DFT results

gaseous Pb(OH)3, name: trihydroxolead / ωB97M-V//ωB97X-D3(BJ) / proportion of O 2p character in the extra electron's orbital in the optimised anion structure 56 % / proportion of Pb 6s character in the extra electron's orbital in the optimised anion structure 21 % / proportion of Pb 6p character in the extra electron's orbital in the optimised anion structure 18 % / √⟨r²⟩ of the excess-electron orbital at the anion's equilibrium structure 2.1 Å